Computed values

We ran r2SCAN on Ba2SiO2S2 (P2_1/m, #11) and found that its distance to the next valence band is 0.16 eV.

When C8H3Cl2FN2 (P2_1/c, #14) is calculated with r2SCAN+rVV10, the distance to the next valence band is 0.00 eV.

We ran r2SCAN+rVV10 on C2H8Hg3NSb3Se8 (Aem2, #39) and found that its distance to the next valence band is 0.00 eV.

When Rb6HgSe4 (P6_3mc, #186) is calculated with r2SCAN+rVV10, the distance to the next valence band is 0.00 eV.

When Ba4SnAs4 (P4_2/nmc, #137) is calculated with r2SCAN+rVV10, the distance to the next valence band is 0.00 eV.

When CuGaSnS4 (I-4, #82) is calculated with r2SCAN, the distance to the next valence band is 0.00 eV.

We ran r2SCAN on TlTaTeO6 (P312) and found that its distance to the next valence band is 1.35 eV.

When MnAl2H5 (I4mm, #107) is calculated with r2SCAN, the distance to the next valence band is 2.74 eV.

When NaYSiS4 (P2_1, #4) is calculated with r2SCAN, the distance to the next valence band is 0.04 eV.

When CsSnIF2 (Pm, #6) is calculated with r2SCAN+rVV10, the distance to the next valence band is 1.19 eV.

We ran r2SCAN on Sr4Al6MoO16 (I-4m2, #119) and found that its distance to the next valence band is 0.41 eV.

When AgBiOSe (P4/nmm, #129) is calculated with r2SCAN, the distance to the next valence band is 0.44 eV.

When ordered Cs0.75Rb0.25Au (Pmmm, #47) is calculated with r2SCAN, the distance to the next valence band is 0.89 eV.

When RbBa2BiO (P4/mmm, #123) is calculated with r2SCAN+rVV10, the distance to the next valence band is 0.00 eV.

We ran r2SCAN on K2BeF4 (Pnma) and found that its distance to the next valence band is 0.00 eV.

When C8H8O3S (P2_1/c, #14) is calculated with r2SCAN+rVV10, the distance to the next valence band is 0.00 eV.

When Cs2LiTbCl6 (Fm-3m) is calculated with r2SCAN+rVV10, the distance to the next valence band is 0.00 eV.

When ordered Cs0.75K0.25Cl (Cmmm, #65) is calculated with r2SCAN+rVV10, the distance to the next valence band is 0.00 eV.

When C12H28B10Si2 (C2/m, #12) is calculated with r2SCAN+rVV10, the distance to the next valence band is 0.00 eV.

When CsAsS2 (C2/c, #15) is calculated with r2SCAN+rVV10, the distance to the next valence band is 0.14 eV.

When Rb3AgS2 (Ibam, #72) is calculated with r2SCAN+rVV10, the distance to the next valence band is 0.03 eV.

When Cs2Tl2TeSe2 (C2/m, #12) is calculated with r2SCAN+rVV10, the distance to the next valence band is 0.05 eV.

When Ba2SrBi2 (Cmc2_1, #36) is calculated with r2SCAN+rVV10, the distance to the next valence band is 0.00 eV.

When Na3Sc2V3O12 (Ia-3d, #230) is calculated with r2SCAN, the distance to the next valence band is 0.00 eV.